At the r²SCAN level, CuMg2AlSe4 (I-42m) shows a density of 3.95 g/cm³, an energy above competing phases of 18 meV/atom and a cohesive energy of 3.72 eV/atom.
According to r²SCAN+rVV10, monoclinic In₂Se₄Te (C2/m, No. 12) has a density of 5.57 g/cm³, an energy above competing phases of 16 meV/atom and a cohesive energy of 3.13 eV/atom.
At the r²SCAN+rVV10 level, triclinic C₄F₁₂P₂ (P-1, No. 2) shows a density of 2.42 g/cm³, an energy above competing phases of 632 meV/atom and a cohesive energy of 4.23 eV/atom.
At the r²SCAN level, orthorhombic CrCs₁₂F₂₈Ir₃ (Immm, No. 71) shows a density of 5.09 g/cm³, an energy above competing phases of 0 meV/atom and a cohesive energy of 3.95 eV/atom.
According to r²SCAN+rVV10, tetragonal CuHg₂InSe₄ (I-4, No. 82) has a density of 7.01 g/cm³, a cohesive energy of 2.76 eV/atom and a states at Fermi level of 0.006 per eV per atom.
According to r²SCAN, monoclinic Ge₅Rh₃Tm₂ (C2/c, No. 15) has a density of 9.63 g/cm³, an energy above competing phases of 21 meV/atom and a states at Fermi level of 0.41 per eV per atom.
According to r²SCAN+rVV10, rhombohedral Bi₃InTe₆ (R3m, No. 160) has a density of 7.35 g/cm³, an energy above competing phases of 11 meV/atom and a cohesive energy of 2.83 eV/atom.
At the LDA level, ZrGe2O6 (Pbcn) shows a density of 6.34 g/cm³ and an energy above competing phases of 24 meV/atom.
According to r²SCAN, orthorhombic As₆Ca₅In₂ (Pbam, No. 55) has a density of 4.43 g/cm³, an energy above competing phases of 0 meV/atom and a cohesive energy of 3.61 eV/atom.
According to r²SCAN+rVV10, orthorhombic AlSbSe₃ (Cmc2₁, No. 36) has a density of 4.65 g/cm³, an energy above competing phases of 32 meV/atom and a cohesive energy of 3.54 eV/atom.
According to r²SCAN0, orthorhombic Ca₇Mg₂₄NiO₃₂ (Fmmm, No. 69) has a density of 3.68 g/cm³ and an energy above competing phases of 95 meV/atom.
According to r²SCAN, monoclinic Cu₂HgS₂SnTe₂ (C2, No. 5) has a density of 6.24 g/cm³, an energy above competing phases of 55 meV/atom and a cohesive energy of 3.00 eV/atom.
According to r²SCAN, tetragonal Rb₂Se₄SnZn (I-4, No. 82) has a density of 4.32 g/cm³, an energy above competing phases of 19 meV/atom and a cohesive energy of 3.04 eV/atom.
According to r²SCAN, tetragonal CaIn₆Pt₄ (I-42m, No. 121) has a density of 10.26 g/cm³, an energy above competing phases of 26 meV/atom, a cohesive energy of 4.24 eV/atom and a states at Fermi level of 0.45 per eV per atom.
According to r²SCAN, Ca2MnO4 (I41/acd) has a density of 4.12 g/cm³, an energy above competing phases of -14 meV/atom and a cohesive energy of 5.50 eV/atom. Experiment gives Ca2MnO4 (K2NiF4 type, I4/mmm) a density of 4.067 g/cm³ (powder, 298 K, from measured lattice constants, X-ray density).
At the r²SCAN+rVV10 level, trigonal Si₂Sr (P-3m1, No. 164) shows a density of 3.43 g/cm³, an energy above competing phases of 5 meV/atom, a cohesive energy of 4.30 eV/atom and a states at Fermi level of 0.18 per eV per atom. Experiment gives Si2Sr (cubic, P4332) a density of 3.35 g/cm³.
According to r²SCAN, Na2LiCl3 (P-3m1) has a density of 2.18 g/cm³, an energy above competing phases of 13 meV/atom and a cohesive energy of 3.35 eV/atom.
According to r²SCAN, monoclinic As₃CaSrZn₂ (C2/m, No. 12) has a density of 5.03 g/cm³, an energy above competing phases of 3 meV/atom and a cohesive energy of 3.16 eV/atom.
At the r²SCAN level, Mg4Al3Ru(HPO4)4(PO4)4·8H2O (P1) shows a density of 2.65 g/cm³, an energy above competing phases of 29 meV/atom and a cohesive energy of 4.80 eV/atom.
At the r²SCAN level, rhombohedral C₃₃Hf₁₆Mo₁₆ (R3m, No. 160) (nonmagnetic calculation) shows a density of 10.71 g/cm³, a cohesive energy of 7.26 eV/atom and a states at Fermi level of 0.095 per eV per atom.
At the r²SCAN level, trigonal LuO₃Y (P3m1, No. 156) shows a density of 7.90 g/cm³, an energy above competing phases of 70 meV/atom and a cohesive energy of 7.19 eV/atom.
According to r²SCAN+rVV10, cubic As₂Be₃ (Ia-3, No. 206) (nonmagnetic calculation) has a density of 3.96 g/cm³ and a cohesive energy of 3.70 eV/atom.
According to r²SCAN+U, tetragonal CaO₆V₃ (P4₂/nmc, No. 137) has a density of 4.61 g/cm³, an energy above competing phases of 44 meV/atom and a states at Fermi level of 0.14 per eV per atom.
According to r²SCAN, monoclinic Ba₂Ca₂O₁₁P₂Se (P2₁/c, No. 14) has a density of 3.79 g/cm³, an energy above competing phases of 55 meV/atom and a cohesive energy of 5.50 eV/atom.